Calculated properties

formula  system  theory  remark  energy of the transition state relative to the neutral site alone and NH3 in the gas [eV]
regular Ge-Ge bond near the nitrided GeO2/Ge(001) interface  1.1 Å into the Ge from interface 2, total charge 0, reaction: among the atoms of Ge-Ge + NH3, a step that breaks Ge-N, Ge-Ge and N-H and forms Ge-H, Ge-H, Ge-O and Ge-N  r2SCAN+rVV10  one path at one site in one model; a more direct path may be much lower; an end point may not be fully relaxed; more than one step, with one saddle converged; not checked against measurements  1.92